crystal; system; method; remark; result
AlH(CH3)Cl(ads) → AlH(CH3)(ads) + Cl(ads) on Al/Cu-terminated θ-CuAl2(101); -; rev-vdW-DF2; -; "Al-Cl separation at the saddle point for the dissociating bond 3.16 Å; TS imaginary mode frequency with a frozen slab (absolute value) 69 cm⁻¹; net Bader charge on the adsorbate in the activated complex -0.46 e; ZPE difference between transition state and initial state -0.02 eV"
AlCl3F(a) → AlCl2F(a) + Cl(a) on RuAl(110)-Al/Ru; -; rev-vdW-DF2; -; "Al-Cl separation at the saddle point for the dissociating bond 2.42 Å; TS imaginary mode frequency with a frozen slab (absolute value) 82 cm⁻¹; net Bader charge on the adsorbate in the activated complex -0.66 e; ZPE difference between transition state and initial state -0.02 eV"
the reaction Al(CH3)2Cl* → Al(CH3)2* + Cl* on Al-terminated γ-TiAl(110) precovered with 17.5 Al per nm²; 1.37 nm² cell; rev-vdW-DF2; -; "Al-Cl separation at the saddle point for the dissociating bond 3.49 Å; TS imaginary mode frequency with a frozen slab (absolute value) 55 cm⁻¹; net Bader charge on the adsorbate in the activated complex -0.43 e; ZPE difference between transition state and initial state -0.02 eV"
Al(CH3CH(CH2)CH3)2Cl* → Al(CH3CH(CH2)CH3)2* + Cl* on the Al-terminated D0₂₃ ZrAl3(110) surface; -; rev-vdW-DF2; -; "Al-Cl separation at the saddle point for the dissociating bond 3.19 Å; TS imaginary mode frequency with a frozen slab (absolute value) 52 cm⁻¹; net Bader charge on the adsorbate in the activated complex -1.28 e; ZPE difference between transition state and initial state -0.01 eV"
surface reaction AlCl_ad → Al_ad + Cl_ad on the Al termination of Ni2Al3(10-11); -; rev-vdW-DF2; the saddle has no imaginary mode on a rigid slab; "Al-Cl separation at the saddle point for the dissociating bond 3.09 Å; net Bader charge on the adsorbate in the activated complex -0.63 e; ZPE difference between transition state and initial state -0.02 eV"